Computed values

Within DFT (PBE), CdZn5S5Se (P3m1) (-1% biaxial strain in the (11-20) plane) is found to have a lattice strain perpendicular to the (11-20) planes of 0.873 %. Mg6AlSn (P-6m2) (+2.25% biaxial strain in the (11-20) plane) was studied in DFT (PBE), where its lattice strain perpendicular to the (11-20) planes equals -1.612 %. Within DFT (PBEsol), InGaNAs (R3m) (-2% biaxial strain in the (11-20) plane) is found to have a lattice strain perpendicular to the (11-20) planes of 3.059 %. Within DFT (PBEsol), Ge3Sn3N8 (R-3m) (+2% biaxial strain in the (11-20) plane) is found to have a lattice strain perpendicular to the (11-20) planes of -0.929 %. Ni5Te8 (P-3m1) (-0.8% biaxial strain in the (11-20) plane) was studied in DFT (PBE), where its lattice strain perpendicular to the (11-20) planes equals 0.575 %. Within DFT (PBEsol), AgAl4 (P-6m2) (-1% biaxial strain in the (11-20) plane) is found to have a lattice strain perpendicular to the (11-20) planes of 0.969 %. Zn2HfSnO6 (R3) (+1.6% biaxial strain in the (11-20) plane) was studied in DFT (PBEsol), where its lattice strain perpendicular to the (11-20) planes equals -1.381 %. Within DFT (PBE), Mg17La2 (P63/mmc) (-2% biaxial strain in the (11-20) plane) is found to have a lattice strain perpendicular to the (11-20) planes of 1.100 %.